Within HSE06, a neutral Zr-on-Hf antisite (site 1 of 2) in Hf3ZrO8 in P-42m (24-atom cell) is found to have a mean outward NN displacement Δr around the defect of 0.005 Å and a displacement d_max of the most displaced host atom of 0.006 Å.
Within BEEF-vdW, orthorhombic Mn4PdNi5 in Pmmm is found to have a volume of 13 Å3/atom.
Within BEEF-vdW, monoclinic Hf2TaSSe5 in Cm is found to have an electronic DOS in a window of about ±0.2 eV centered on the Fermi energy of 0.331 states/eV per atom.
Pb substituting for As (next to 3 Se) in triclinic As2SSe2 in P-1 (substitution level 1/12) was studied in HSE06+D3(BJ), where its theoretical largest energy gap near the Fermi level equals 0.473 eV and its theoretical HOMO-LUMO energy gap ΔE_HL equals 0.000 eV. Measurements on undoped As2SSe2 (amorphous) find an optical gap of 1.94 eV.